First-principles data

## GeCrTe3, antimony-on-germanium substitution (SbGe) in a sheet, 1-in-6 replacement
DFT-PBEsol results
remark: doubtful
E_vac − E_CBM: 4.86 eV